Simulation summary

* vanadium tungsten phosphide VWP2 (Pmc2_1, no. 26): r²SCAN energy of formation -0.7 eV per atom
* AgGa3Al4 (Imm2): r²SCAN mean Bader basin volume (Ag) 22.2 Å³, mean Bader basin volume (Ga) 20.5 Å³, mean Bader basin volume (Al) 13.9 Å³
* Rb2Li2US4 (C2/m): r²SCAN+rVV10 shifted to the HSE06 gap onset of direct absorption at 1 per μm 2.89 eV, calculated onset above band gap 0.02 eV, onset of direct absorption at 10 per μm 3.73 eV, direct absorption at 589 nm 0.00 per μm, efficiency of an ideal solar cell 0.5 μm thick by direct absorption 4.6 %
* Y8AsP3Te4 (R-3m, no. 166): r²SCAN+rVV10 bulk modulus 78 GPa